Computed values

Calculations on La$_{12}$Ni$_6$In (space group Im$\bar{3}$, no. 204) with DFT-r2SCAN yield a magnitude of e²qQ/h at the Ni site of 27.1 MHz, a highest-frequency Ni NQR line of 14.2 MHz and a V$_{zz}$(In) of 0.00 ×10²¹ V/m².
Calculations on BiMnIn$_2$S$_6$ (space group P$\bar{1}$, no. 2) with DFT-r2SCAN yield a magnitude of e²qQ/h at the Mn site of 9.65 MHz and a highest-frequency Mn NQR line of 2.80 MHz.
With r²SCAN+rVV10, we obtain for ZrTe$_2$I$_2$ (space group C2/m, no. 12) a magnitude of e²qQ/h at the I site of 421 MHz and a highest-frequency I NQR line of 112 MHz.
With DFT-r2SCAN, we obtain for SrCu$_2$ZnGa (space group Imm2, no. 44) a magnitude of e²qQ/h at the Zn site of 8.20 MHz, a highest-frequency Zn NQR line of 2.45 MHz, a V$_{zz}$(Ga) of -2.24 ×10²¹ V/m², an asymmetry parameter of the electric field gradient at Ga of 0.76, a magnitude of e²qQ/h at the Ga site of 9.28 MHz and a highest-frequency Ga NQR line of 5.06 MHz.
With DFT-r2SCAN, we obtain for Sc$_3$InO (space group Cmcm, no. 63) a magnitude of e²qQ/h at the O site of 0.524 MHz and a highest-frequency O NQR line of 0.143 MHz.
With r²SCAN+rVV10, we obtain for SrBiAuTe3 (space group P21/m) a magnitude of e²qQ/h at the Bi site of 129 MHz and a highest-frequency Bi NQR line of 21.4 MHz.
Calculations on RuZn$_2$Ga (space group P2$_1$/m, no. 11) with DFT-r2SCAN yield a magnitude of e²qQ/h at the Ga site of 25.0 MHz and a highest-frequency Ga NQR line of 13.0 MHz.
Calculations on BaMgAuZn2 (space group Imm2) with DFT-r2SCAN yield a magnitude of e²qQ/h at the Mg site of 0.887 MHz and a highest-frequency Mg NQR line of 0.241 MHz.
Calculations on CsHgZnF6 (space group Imma) with DFT-r2SCAN yield a magnitude of e²qQ/h at the Zn site of 3.27 MHz and a highest-frequency Zn NQR line of 0.885 MHz.
With DFT-r2SCAN, we obtain for LaMn$_2$Si$_2$B (space group P4/mmm, no. 123) a magnitude of e²qQ/h at the Mn site of 58.7 MHz, a highest-frequency Mn NQR line of 17.5 MHz, a V$_{zz}$(Si) of 3.07 ×10²¹ V/m², an asymmetry parameter of the electric field gradient at Si of 0.00, a V$_{zz}$(B) of 1.39 ×10²¹ V/m² and an asymmetry parameter of the electric field gradient at B of 0.00.
With DFT-r2SCAN, we obtain for MgMnRhCu (space group I$\bar{4}$m2, no. 119) a magnitude of e²qQ/h at the Cu site of 13.6 MHz and a highest-frequency Cu NQR line of 6.78 MHz.
Calculations on SrLaAu$_{10}$ (space group Pmmm, no. 47) with DFT-r2SCAN yield a magnitude of e²qQ/h at the La site of 59.0 MHz and a highest-frequency La NQR line of 12.6 MHz.